DFT results

SrCu2AsF8 in No. 2 was studied in TM, where its electron spin polarization in an energy window around E_F equals -99.90 % and its largest atomic spin magnetic moment equals 0.420 Bohr magnetons.
Pt2Ni in P-3m1 was studied in PET-OMat-S (machine-learned potential), where its formation energy from the elements equals -0.06 eV/atom.